Computed values

Formula & Space group & System & Theory & Remark & Atomic p spin population ρ$_p$ (PAW sphere) [electrons] \\
\hline
monoclinic hafnium oxide & P2$_1$/c, no. 14 & complex formed by a substitutional W impurity at the Hf site and the O vacancy, charge -1, spin 3/2, on the O site with 3 Hf at a mean 2.08 Å, about C1 symmetry, nucleus: O with 1 W at 2.13 Å and 3 Hf at 2.13 to 2.21 Å, 2.13 Å from the atom with the most spin & HSE & - & 0.042 \\
θ-alumina & - & complex formed by a substitutional N impurity at the O site and the Al vacancy, charge -1, spin 1/2, on the Al site with 4 O at a mean 1.77 Å and the O site with 3 Al at a mean 1.79 Å, about C1 symmetry, nucleus: O with 3 Al at 1.76 to 1.89 Å, 3.12 Å from the atom with the most spin & HSE & this charge is never the stable one & 0.011 \\
m-zirconia & - & complex formed by a substitutional C impurity at the O site and a substitutional Sr impurity at the Zr site, charge +1, spin 1/2, on the O site with 3 Zr at a mean 2.09 Å, about C1 symmetry, nucleus: O with 1 C at 1.35 Å, 2 Zr at 2.12 to 2.66 Å and 1 Sr at 2.34 Å, 1.35 Å from the atom with the most spin & HSE & this charge is never the stable one & 0.074 \\
wurtzite GaN & P63mc & Hg on Ga's site, charge 0, spin 1/2, about Cs symmetry, nucleus: N with 3 Ga at 1.90 to 1.92 Å and 1 Hg at 2.18 Å, 3.59 Å from the atom with the most spin, mean of 2 alike & HSE & - & 0.038 \\
AlN (aluminum nitride) & - & substitutional Li impurity at the Al site, charge +1, spin 3/2, about C3v symmetry, nucleus: N with 4 Al at 1.87 to 1.94 Å, 3.13 Å from the atom with the most spin & HSE & - & 0.020 \\
beta-gallium oxide & C2/m, no. 12 & complex formed by a substitutional Ca impurity at the Ga site and a substitutional Fe impurity at the Ga site, charge -1, spin 5/2, on the Ga site with 6 O at a mean 2.00 Å and the Ga site with 6 O at a mean 2.00 Å, about C1 symmetry, nucleus: O with 2 Ga at 1.83 to 1.85 Å and 1 Fe at 1.99 Å, 1.99 Å from the atom with the most spin & HSE & - & 0.071 \\